Calculated properties

## LiAsSe₂ [R3̄m]
DFT (PBEsol) results
lowest zone-centre optic mode frequency (negative when imaginary): 56.59 1/cm

## HfSiTe, sheet, +1% biaxial strain in its plane
DFT (PBEsol) results
lowest zone-centre optic mode frequency (negative when imaginary): 59.20 1/cm

## rock salt tin antimonide, uniaxial strain ε = -1% along [001]
DFT (PBEsol) results
lowest zone-centre optic mode frequency (negative when imaginary): 81.83 1/cm

## MoFeNi [P3m1]
EAM (force field) results
lowest zone-centre optic mode frequency (negative when imaginary): 68.72 1/cm

## B2 TiRu [Pm-3m], +0.8% biaxial strain in the (110) plane
DFT (PBEsol) results
lowest zone-centre optic mode frequency (negative when imaginary): 221.2 1/cm

## WSeTe [P3̄m1], (0001)-plane biaxial strain: -1%
rev-vdW-DF2 results
lowest zone-centre optic mode frequency (negative when imaginary): 22.80 1/cm

## BaGaGeH [P3m1], +1.5% biaxial strain in the (11-20) plane
PBE+D3 results
lowest zone-centre optic mode frequency (negative when imaginary): 89.81 1/cm

## tungsten molybdenum oxide WMoO₆ [P4mm]
MACE-MPA-0 (machine-learned potential) results
lowest zone-centre optic mode frequency (negative when imaginary): -108.8 1/cm

## zinc mercury bromide ZnHgBr₄, 2D sheet, under an in-plane biaxial strain of +3.6%
PET-MAD-S 1.6 (machine-learned potential) results
lowest zone-centre optic mode frequency (negative when imaginary): 32.09 1/cm

## hafnium tantalum carbide HfTa₂C₃ [I4/mmm]
DFT (PBEsol) results
lowest zone-centre optic mode frequency (negative when imaginary): 139.4 1/cm

## intermetallic LuTi₅ [P6/mmm]
MACE-MPA-0 (machine-learned potential) results
remark: doubtful: it relaxed to a cell whose proportions differ from the given one's by over 8%
lowest zone-centre optic mode frequency (negative when imaginary): -125.6 1/cm

## niobium tantalum silicide NbTaSi₂ [P4/mmm]
PET-MAD-S 1.6 (machine-learned potential) results
lowest zone-centre optic mode frequency (negative when imaginary): -101.3 1/cm

## intermetallic CaY₆Ag [P6̄m2]
SevenNet-l3i5 (machine-learned potential) results
lowest zone-centre optic mode frequency (negative when imaginary): -54.85 1/cm

## rutile hafnium(IV) oxide [P4₂/mnm], ε_biax = +2% in the (001) plane, all other strains zero
DFT (PBE) results
lowest zone-centre optic mode frequency (negative when imaginary): 90.67 1/cm
average electronic part of the relative permittivity: 4.635
experimental value: unstrained HfO2 (phase not stated): electronic permittivity = 4 (refractive index squared)

## lead tin telluride PbSnTe₂ [P4/mmm]
vdW-DF results
lowest zone-centre optic mode frequency (negative when imaginary): -49.34 1/cm

## cadmium lead arsenide CdPbAs₂ [P4̄m2], pressurized to 4 GPa
PET-MAD-S 1.6 (machine-learned potential) results
lowest zone-centre optic mode frequency (negative when imaginary): 25.17 1/cm

## trimagnesium diphosphide [P3̄m1], (0001)-plane biaxial strain: -1%
DFT (PBEsol) results
lowest zone-centre optic mode frequency (negative when imaginary): 167.0 1/cm
average electronic part of the relative permittivity: 9.247
directionally averaged long-wavelength refractive index: 3.041

## CdZnSSe [P3m1]
PET-OMAD-S (machine-learned potential) results
lowest zone-centre optic mode frequency (negative when imaginary): 34.29 1/cm

## WMo3S8 [P-6m2]
PET-OMAD-S+D3(BJ) (machine-learned potential) results
lowest zone-centre optic mode frequency (negative when imaginary): 25.46 1/cm

## intermetallic Fe₃Co₃Pd₂Ni₄ [Cm]
SevenNet-l3i5 (machine-learned potential) results
lowest zone-centre optic mode frequency (negative when imaginary): 68.45 1/cm

## MoSTe [R3m], (0001)-plane biaxial strain: -2.4%
PET-MAD-S 1.6+D3(BJ) (machine-learned potential) results
lowest zone-centre optic mode frequency (negative when imaginary): 160.4 1/cm

## intermetallic MnCu₃ [Pm3̄m]
MACE-MPA-0 (machine-learned potential) results
remark: not the ground state
lowest zone-centre optic mode frequency (negative when imaginary): 147.4 1/cm

## SiHfCN [P4/mmm]
DFT (PBE) results
lowest zone-centre optic mode frequency (negative when imaginary): -367.0 1/cm

## α-Ga2O3 [R-3c], -1% biaxial strain in the (0001) plane
PET-OMat-S (machine-learned potential) results
lowest zone-centre optic mode frequency (negative when imaginary): 138.6 1/cm